r2SCAN on HSE06 geometries gives the Zn_i defect in Ge (germanium) (at the measured lattice, charge +1, spin 1/2, about Td symmetry, nucleus: Ge with 4 Ge at 2.44 to 2.45 Å, 8.5 Å from the atom with the most spin, mean of 12 alike) (remark: probably depends on the cell's size; the isotropic part lacks core polarization) a ⁷³Ge Fermi contact hyperfine interaction of -2.05 MHz and a uniaxial part (A∥ − A_iso)/2 of the Ge-73 hyperfine tensor of -0.09 MHz.
PBEsol on HSE06 geometries predicts that a S_N-Ge_Al pair in AlN (aluminum nitride) (charge +1, spin 1/2, about Cs symmetry, nucleus: Ge with 3 N at 1.90 to 1.91 Å and 1 S at 2.34 Å, part of the defect and with the most spin) (remark: this charge is never the stable one; the isotropic part lacks core polarization) has a ⁷³Ge Fermi contact hyperfine interaction of -322 MHz and a uniaxial part (A∥ − A_iso)/2 of the Ge-73 hyperfine tensor of -14.3 MHz.
HSE predicts that a Ge_Al-Cl_O pair in alpha-alumina (R-3c, rhombohedral) (charge +1, spin 1/2, about C1 symmetry, nucleus: Ge with 5 O at 1.83 to 2.21 Å and 1 Cl at 2.38 Å, part of the defect and with the most spin) (remark: this charge is never the stable one; the isotropic part lacks core polarization) has a ⁷³Ge Fermi contact hyperfine interaction of -1516 MHz and a uniaxial part (A∥ − A_iso)/2 of the Ge-73 hyperfine tensor of -2.10 MHz.
r2SCAN on HSE06 geometries predicts that an O_C-Ge_C pair in C (carbon) (Fd-3m, cubic) (charge -1, spin 1/2, about C1 symmetry, nucleus: Ge with 1 O at 1.71 Å and 4 C at 1.81 to 2.24 Å, part of the defect, 2.57 Å from the atom with the most spin) (remark: the isotropic part lacks core polarization) has a ⁷³Ge Fermi contact hyperfine interaction of 6.17 MHz and a uniaxial part (A∥ − A_iso)/2 of the Ge-73 hyperfine tensor of 0.41 MHz.
PBEsol on HSE06 geometries predicts that Hg on Si's site in zinc-blende SiGe (F-43m) (an ordered alloy, charge 0, spin 1, about C3v symmetry, nucleus: Ge with 3 Si at 2.37 Å and 1 Hg at 2.49 Å, 4.23 Å from the atom with the most spin) (remark: the ground state is unsure; the isotropic part lacks core polarization) has a ⁷³Ge Fermi contact hyperfine interaction of 2.99 MHz and a uniaxial part (A∥ − A_iso)/2 of the Ge-73 hyperfine tensor of 0.38 MHz.
r2SCAN on HSE06 geometries predicts that an Y_Ge-F_O pair in alpha-quartz germanium dioxide (P3121, trigonal) (charge +1, spin 1/2, about C1 symmetry, nucleus: Ge with 4 O at 1.73 to 1.80 Å, 1.8 Å from the atom with the most spin) (remark: the isotropic part lacks core polarization) has a ⁷³Ge Fermi contact hyperfine interaction of 21.7 MHz and a uniaxial part (A∥ − A_iso)/2 of the Ge-73 hyperfine tensor of 0.46 MHz.